{"compound": "Ca4Ag3Au", "space_group": "P4/mmm", "method": "DFT (r2SCAN)", "Ca 3d projected DOS at the Fermi level (states/eV per Ca atom)": 0.82, "Ag 4d projected DOS at the Fermi level (states/eV per Ag atom)": 0.031, "Au 5d projected DOS at the Fermi level (states/eV per Au atom)": 0.049}
{"compound": "C1 Sn2 V6", "space_group": "P-62m, no. 189", "method": "DFT (r2SCAN)", "resistivity–mean free path product along the worst axis [×10⁻¹⁶ Ω m²]": 32.0}